Compound, Space group, Case, Theory, Calculated band-gap energy [eV]
Cr1 Mo1 V8, C2/m, -, HSE, 0.00
C8H10, P21/c, at 2 GPa, HSE06+D3, 5.12